First-principles data

Formula	Symmetry	System	Functional	Remark	Result
hexagonal BaFeO3	-	substitutional Sc on the Ba site (site 2 of 2), 1 in 6	PBEsol+SOC	-	N(E) within ~0.4 eV of E_F 0.342 states/eV per atom; net spin magnetisation per cell 18.97 μ_B; largest local magnetic moment (spin contribution) 3.630 μ_B; maximum absolute local orbital moment 0.042 μ_B
monoclinic In6Al3GaP10	No. 6	-	DFT (r2SCAN)	-	heat of formation -0.46 eV atom⁻¹
Y4CoNi2Ga	Pmm2	-	DFT (r2SCAN)	-	cell volume per atom 20.9 Å³/atom
orthorhombic Au6Ag2Ge(010) slab	No. 65	7.0 Å film	hybrid DFT (HSE06)	-	theoretical band gap 0.00 eV
orthorhombic CaMnOS(100) slab	No. 36	5.6 Å film	DFT-PBEsol	not the ground state	E_vac − E_CBM 3.37 eV
monoclinic ordered Sn0.125Ge0.6875Si0.1875	No. 6	substitutional Al on the Ge site (site 7 of 11), 1 in 22	DFT (r2SCAN)	-	a-axis length 7.053 angstrom; length of lattice vector b 4.051 angstrom; unit cell dimension c 13.51 angstrom; ⟨d_NN⟩ (dopant site, 4-fold coordination) 2.488 angstrom; ΔV/V (per-atom volumes) 0.253 %
tetragonal HfZr3W4Ag4	No. 107	-	r²SCAN+SOC	-	N(E) within ~0.4 eV of E_F 0.511 states/eV per atom
tetragonal Ti2ZnAl(110) slab	No. 123	9.9 Å film	hybrid DFT (HSE06)	doubtful: it includes the strain energy of another functional's geometry	specific surface energy 1.90 J/m²
orthorhombic Sr2SnSe4	No. 40	substitutional Cl on the Se site (4-fold site), 1 in 16	DFT-PBEsol	-	theoretical maximum gap around the Fermi energy 1.048 eV; theoretical energy gap between occupied and unoccupied states 0.000 eV
tetragonal Ti5Se4	No. 87	substitutional Bi on the Ti site (7-fold site), 6.67% Bi	DFT-PBEsol	-	N(E) within ~0.4 eV of E_F 0.701 states/eV per atom
orthorhombic ordered Hg0.4Zn0.6S(100) slab	No. 44	7.8 Å film	HISS+SOC	-	IP 6.88 eV
monoclinic Rh7Al3(100) slab	No. 12	12.8 Å film	r²SCAN-L	-	N(E) within ~0.2 eV of E_F 0.993 states/eV per atom